TiTaRuCo intermetallic (F-43m) (at 2 GPa) was studied in optB86b-vdW, where its net moment equals 0.36 μB per atom.